CrWN₂ (Pmm2, no. 25) by PET-OMAD-S (machine-learned potential) -> volume 9 Å³/atom
BaCu₂PI (I4mm, no. 107) by DFT-PBE -> volume 26 Å³/atom
Hg₃Zn₃S₅Se (P3m1, no. 156), +2% biaxial strain in the (0001) plane by WC -> volume 24 Å³/atom
CaCuO2 (P4/mmm) by DFT-PBEsol -> volume 11 Å³/atom
Au2Ga5 (I4/mmm), at 8 GPa by SevenNet-l3i5 (machine-learned potential) -> volume 17 Å³/atom
CuPO2 (P4mm) by DFT-PBEsol -> volume 10 Å³/atom
L12 scandium trialuminide (Pm3̄m, no. 221), +0.75% biaxial strain in the (001) plane by DFT-PBE -> volume 17 Å³/atom
FeCo₂S₄ (C2/m, no. 12) by DFT-PBE -> volume 14 Å³/atom